formula	symmetry	case	theory	remark	highest Γ-point phonon frequency [cm-1]
GaAlP2	R3m	+1.5% biaxial strain in the (0001) plane, other dimensions held	r2SCAN	without LO-TO splitting	425